Calculated properties

According to transition-state theory on optB88-vdW//r²SCAN+rVV10, the reaction AlH3(NMe3) → AlH2(NMe3)* + H* (AlH3(NMe3) = trihydrido(trimethylamine)aluminium) on bare TiN(100) (1.16 nm² cell, gas at 10 Pa) (remark: r2SCAN+rVV10 missed its lab check on sticking probabilities; its electronic state is in doubt; with estimated vibrations) has a log10 of the rate constant of the reaction from the adsorbed state in s⁻¹ (250 °C) of 0.8.